Calculated properties

- Zr2TiGa2 (space group #12), Ta atom occupying a Ti lattice site (Ta(Ti)), 1 in 7: vdW-DF-cx (remark: doubtful: it includes the strain energy of another functional's geometry) substitution energy 0.54 eV
- SnGe9Si2 (space group #8), Ga atom occupying a Ge lattice site (Ga(Ge)) (site 4 of 9), 1 in 27: PET-MAD-S 1.6 (machine-learned potential) substitution energy -0.21 eV
- Ti2MoC2Si (space group #186), Al atom occupying a Ti lattice site (Al(Ti)) (3-fold site), 1 in 16: PET-MAD-S 1.6 (machine-learned potential) substitution energy 1.88 eV
- 2H-TaS2, Zr atom occupying a Ta lattice site (Zr(Ta)), 1 in 8: r2SCAN+rVV10 (remark: doubtful: it includes the strain energy of another functional's geometry) substitution energy -0.85 eV
- Ca2Ir4InGe3 (space group #21), Co atom occupying an Ir lattice site (Co(Ir)) (site 1 of 3), 1 in 12: r2SCAN+rVV10 substitution energy 0.99 eV
- LaAg2Al3 (space group P6/mmm), Y substituting for La, 1 in 9: r²SCAN substitution energy 0.36 eV
- La2CuO4 (space group #64), Sr atom occupying a La lattice site (Sr(La)), 1 in 8: vdW-DF2 (remark: doubtful: it includes the strain energy of another functional's geometry) substitution energy 2.19 eV
- Cu3PS4 (space group Pmn21), Hg substituting for Cu (site 1 of 2), 1 in 12: r²SCAN substitution energy 1.96 eV
- Mg3WPt12 (space group #123), Sn atom occupying a Mg lattice site (Sn(Mg)) (site 1 of 2), 1 in 6: r2SCAN+rVV10 (remark: doubtful) substitution energy 0.54 eV
- Na2AgSbBr6 (space group #146), S atom occupying a Br lattice site (S(Br)) (site 1 of 2), 1 in 24: PBEsol (remark: doubtful) substitution energy 1.62 eV
- Ag7Cu2 (space group #164), Pb atom occupying an Ag lattice site (Pb(Ag)) (site 2 of 4), 1 in 28: PBEsol (remark: doubtful) substitution energy 0.58 eV
- NbMoSe3Te (space group #164), S atom occupying a Se lattice site (S(Se)) (site 3 of 3), 1 in 18: r2SCAN+rVV10 substitution energy -0.30 eV
- Ba3In2P4 (space group #15), Si atom occupying an In lattice site (Si(In)), 1 in 8: SevenNet-0+D3(BJ) (machine-learned potential) substitution energy -0.18 eV
- TiN, Ni atom occupying a Ti lattice site (Ni(Ti)), 1 in 16: r2SCAN+rVV10 substitution energy 4.42 eV
- Ti2Co4Al3 (space group #164), Si atom occupying an Al lattice site (Si(Al)) (14-fold site), 1 in 12: PBEsol substitution energy -0.06 eV
- TiMo2Al (space group #216), Ni atom occupying an Al lattice site (Ni(Al)), 1 in 16: r²SCAN (remark: doubtful) substitution energy -0.03 eV
- TaWMo3N5 (space group #156), Nb atom occupying a W lattice site (Nb(W)), 1 in 4: LDA (remark: doubtful: it includes the strain energy of another functional's geometry) substitution energy -2.19 eV
- Ga5AlN5As (space group Cm), P substituting for N (site 3 of 5), 1 in 15: r²SCAN substitution energy 1.60 eV
- La5AlSe8 (space group #82), P atom occupying a Se lattice site (P(Se)) (site 1 of 2), 1 in 16: PET-OMat-S (machine-learned potential) substitution energy 1.13 eV
- Ba3Ga2Al3 (space group #194), In atom occupying a Ga lattice site (In(Ga)), 1 in 8: LDA (remark: doubtful: it includes the strain energy of another functional's geometry) substitution energy 0.04 eV
- Ruddlesden-Popper Ba2ZrO4 (space group #139), Ga atom occupying a Zr lattice site (Ga(Zr)), 1 in 5: PET-OMat-S+D3(BJ) (machine-learned potential) substitution energy 6.12 eV
- Ga2NAs (space group #6), O atom occupying a N lattice site (O(N)) (site 3 of 3), 1 in 6: LDA (remark: doubtful: it includes the strain energy of another functional's geometry) substitution energy -2.42 eV
- half-Heusler ZrNiBi, Cu atom occupying a Ni lattice site (Cu(Ni)), 1 in 8: PBEsol substitution energy 1.36 eV
- HfTi4C2N3 (space group #160), Sn atom occupying a Ti lattice site (Sn(Ti)) (site 3 of 4), 1 in 16: SOGGA (remark: doubtful: it includes the strain energy of another functional's geometry) substitution energy 6.08 eV
- IrPtNi4Al6 (space group P1), Ge substituting for Al (site 4 of 6), 1 in 18: LDA (remark: doubtful: it includes the strain energy of another functional's geometry) substitution energy 1.56 eV
- Ag2HgGeSe2Te2 (space group #5), Ga atom occupying a Hg lattice site (Ga(Hg)), 1 in 4: r2SCAN+D3(BJ) (remark: doubtful: it includes the strain energy of another functional's geometry) substitution energy -0.14 eV
- ScIr2Ga7 (space group Fmmm), Al substituting for Ga (4-fold site), 1 in 21: r²SCAN substitution energy -0.29 eV
- ZrRh2Cu (space group #123), Zn atom occupying a Cu lattice site (Zn(Cu)), 1 in 8: r2SCAN+D3(BJ) substitution energy -0.92 eV
- Cu2GeS3 (space group Fdd2), P substituting for S (site 1 of 3), 1 in 12: HSE06 (remark: doubtful: it includes the strain energy of another functional's geometry) substitution energy 1.59 eV
- UB2C (space group #166), S atom occupying a C lattice site (S(C)), 1 in 6: HSE06 (remark: doubtful: it includes the strain energy of another functional's geometry) substitution energy 1.16 eV
- TiMoCoAl (space group #216), W atom occupying a Mo lattice site (W(Mo)), 1 in 8: PET-OMat-S (machine-learned potential) substitution energy 0.19 eV
- NiAu2In (space group #123), Pt atom occupying an Au lattice site (Pt(Au)), 1 in 16: r2SCAN+rVV10 substitution energy -0.62 eV